Relaxed structures from a DFT study of the reaction Sc(MeCp)3* → Sc(cyclo[C(CH2)CHCHCHCH])(MeCp)2* + H* on Al/Sc-terminated Al3Sc(111) precovered with 3.4 C2H5 per nm²

They can include metastable forms and reference structures, such as a clean host or a free molecule. Learned potentials proposed many of the starting structures, and made any amorphous part.

A slab (Al84C14H35Sc28), relaxed in rev-vdW-DF2 with the first 56 atoms held:
161
Lattice="15.3199 0 0 -7.66 13.2674 0 0 0 30" pbc="T T F"
Sc 0 0 6
Al 7.66 0 6
Al 2.736 0.948 6
Al 10.396 0.948 6
Sc 5.471 1.895 6
Al 13.131 1.895 6
Al 0.547 2.843 6
Al 8.207 2.843 6
Al 3.283 3.791 6
Sc 10.943 3.791 6
Al -1.641 4.738 6
Al 6.019 4.738 6
Sc 1.094 5.686 6
Al 8.754 5.686 6
Al -3.83 6.634 6
Al 3.83 6.634 6
Al -1.094 7.581 6
Sc 6.566 7.581 6
Al 1.641 8.529 6
Al 9.301 8.529 6
Sc -3.283 9.477 6
Al 4.377 9.477 6
Al -0.547 10.424 6
Al 7.113 10.424 6
Al -5.471 11.372 6
Sc 2.189 11.372 6
Al -2.736 12.32 6
Al 4.924 12.32 6
Al 6.019 0.316 8.364
Al 13.678 0.316 8.364
Al 1.094 1.264 8.364
Sc 8.754 1.264 8.364
Al 3.83 2.211 8.364
Al 11.49 2.211 8.364
Sc -1.094 3.159 8.364
Al 6.566 3.159 8.364
Al 1.641 4.107 8.364
Al 9.301 4.107 8.364
Sc 4.377 5.054 8.364
Al 12.037 5.054 8.364
Al -0.547 6.002 8.364
Al 7.113 6.002 8.364
Al 2.189 6.95 8.364
Sc 9.848 6.95 8.364
Al -2.736 7.897 8.364
Al 4.924 7.897 8.364
Sc 0 8.845 8.364
Al 7.66 8.845 8.364
Al -4.924 9.793 8.364
Al 2.736 9.793 8.364
Al -2.189 10.74 8.364
Sc 5.471 10.74 8.364
Al 0.547 11.688 8.364
Al 8.207 11.688 8.364
Sc -4.377 12.636 8.364
Al 3.283 12.636 8.364
Sc 12.013 0.635 10.672
Al 7.105 1.581 10.745
Sc 2.134 2.52 10.7
Al 9.816 2.497 10.747
Al 2.703 5.342 10.739
Al 10.345 5.391 10.742
Sc -2.244 6.326 10.727
Al 5.472 6.328 10.714
Al 1.07 10.094 10.742
Sc 8.733 10.152 10.717
Al -3.834 11.035 10.741
Al 3.827 11.068 10.72
Al -6.014 12.97 10.738
Al 1.625 12.99 10.73
Al 4.364 0.615 10.809
Al -0.585 1.614 10.829
Al 4.888 3.504 10.833
Al 12.589 3.477 10.756
Sc 7.629 4.423 10.778
Al -0.037 4.455 10.783
Al 0.541 7.295 10.787
Al 8.173 7.289 10.779
Al -4.439 8.183 10.824
Sc 3.283 8.21 10.819
Al -1.647 9.171 10.751
Al 5.984 9.206 10.804
Sc -1.099 12.006 10.77
Al 6.548 12.022 10.821
Al 2.793 0.925 13.038
Sc 10.95 3.803 13.034
Al 3.907 6.432 12.98
Al -1.059 7.609 12.989
Al -5.323 11.435 13.036
Sc 2.21 11.36 13.014
Al 7.807 0.037 13.104
Al 13.064 1.889 13.149
Al 8.32 2.764 13.111
Al 3.231 3.752 13.1
Al 9.215 8.534 13.098
Al 4.868 12.33 13.123
Sc 0.032 0.028 13.193
Sc 5.53 1.883 13.209
Al -1.646 4.72 13.177
Al 8.795 5.725 13.196
Sc 1.12 5.767 13.235
Sc 6.505 7.619 13.175
Sc -3.28 9.394 13.23
Al -0.491 10.369 13.175
Al 10.424 0.947 13.275
Al 0.541 2.889 13.334
Al 6.015 4.727 13.338
Al 11.45 6.623 13.295
Al 1.663 8.55 13.333
Al 4.431 9.521 13.281
Al 7.226 10.492 13.25
Al -2.682 12.285 13.343
C 5.084 8.549 15.126
C 7.309 11.399 15.147
C 0.387 1.999 15.219
C 6.046 3.805 15.211
H 6.66 6.944 15.233
C 1.395 7.54 15.203
C -3.487 7.607 15.162
H 7.044 12.48 15.237
C -2.3 13.126 15.211
H 0.209 0.9 15.294
H 5.581 0.949 15.291
H 6.11 2.698 15.323
H 0.277 5.628 15.332
H -4.177 9.697 15.343
H 2.081 5.454 15.408
H 4.21 7.932 15.383
H -2.373 9.508 15.359
H 7.053 4.12 15.547
H -2.63 7.004 15.51
H 6.381 10.951 15.545
H -1.346 12.656 15.516
H -0.559 2.432 15.591
H 10.919 7.176 15.609
H 0.543 8.145 15.557
H 4.937 9.517 15.641
C 1.226 6.105 15.695
C 6.332 7.903 15.73
H 2.3 7.956 15.676
H 7.197 8.58 15.742
C -3.338 9.036 15.672
H 2.508 2.031 15.799
H -5.945 11.66 15.826
H 3.982 3.935 15.925
H -4.365 13.21 15.94
H 8.755 10.023 16.056
C 8.475 11.088 16.093
C 1.524 2.326 16.196
C 4.98 4.313 16.192
H 4.918 5.413 16.188
C -3.382 12.827 16.256
H 1.566 3.406 16.399
H -3.489 11.744 16.415
H 1.15 6.029 16.791
H 6.155 7.563 16.764
H -3.339 9.11 16.77
H 8.225 11.331 17.141
H 4.513 0.017 17.233
H 1.39 1.813 17.165
H 5.191 3.992 17.227
